Simulation summary

At the r2SCAN+rVV10 with HSE06 band edges level, tetragonal ZnF₂ (100)/bixbyite-type Pr₂O₃ (110) (remark: 4f levels left out) shows a valence offset (film less substrate) of -1.99 eV and a conduction offset (film less substrate) of -0.88 eV.